First-principles data

Task: estimate the transition-state theory on optB88-vdW//r²SCAN+rVV10 (no better than guessing on published processes) result for the initial uptake of pentakis(dimethylamido)tantalum with no inhibitor on clean (111) surface of copper in comparison with amorphous HfO2 bearing 6.7 OH per square nanometer (precursor pressure of 10 Pa) (remark: r2SCAN+rVV10 missed its lab check on sticking probabilities; first steps on ideal surfaces, not a film's selectivity; one patch of a glass that a learned potential made; this approach missed its lab check on selectivity; uptake on Cu(111) may be too high; uptake on HfO2 may be too high).
Answer: decadic logarithm of the uptake rate ratio r(Cu(111))/r(HfO2) at 150 °C 0.0, decadic logarithm of the uptake rate ratio r(Cu(111))/r(HfO2) at 250 °C -0.1 and decadic logarithm of the uptake rate ratio r(Cu(111))/r(HfO2) at 350 °C -0.5